Calculated properties

When GeI2 (P63mc) (on the lattice of GeAt2) is calculated with r²SCAN+rVV10, the electron effective mass m* is 0.32 m_0.
When CrRhPd6 (P4/mmm) (-3% biaxial strain in the (110) plane, other dimensions held) is calculated with r²SCAN+rVV10 (remark: doubtful), the density of states N(E) averaged over approximately E_F ± 0.4 eV is 1.264 states/eV per atom and the highest spin magnetic moment among all atomic sites is 3.260 μ_B.
We ran PET-OMat-S (machine-learned potential) on LiBa₂CuSb₂ (P6̄m2, no. 187) and found that its formation energy from the elements is -0.8 eV atom⁻¹.
When Cu5PdNi2 (I4/mmm) is calculated with GGA-PBEsol, the bulk elastic modulus is 188 GPa.